Task: estimate the r2SCAN ΔSCF result for an added Y atom (bonded to 7 O at 2.10 to 2.67 Å and 1 N at 2.87 Å; 2.8 Å into the monoclinic HfO2(010) from the electrode's outer plane) at Y on Hf's site (2.8 Å into the monoclinic HfO2(010) from the electrode's outer plane) in a stack of metal-insulator-metal stack of monoclinic (010) HfO2 with (001) TiN electrodes (remark: atoms' shifts narrowly missed their lab check; one small model of the interface; the stack has a lower, rebuilt form; the oxide's binding energies are probably too high).
Answer: Y 3d binding energy relative to gas-phase YF3 (solid referenced to the Fermi level, gas to the vacuum level) -8.16 eV